{"formula": "a-InGaZnO4 obtained at a quenching rate of 3 K ps⁻¹", "case": "24 In atoms, defect-free, melt-quenched sample 5", "xc": "r²SCAN", "remark": "not checked against measurements; a learned potential made the glass", "mean initial-state In 1s binding-energy shift (of the 14 bonded to 5 O, relative to the mean of all) [eV]": 0.07, "mean initial-state In 1s binding-energy shift (of the 9 bonded to 6 O, relative to the mean of all) [eV]": -0.20}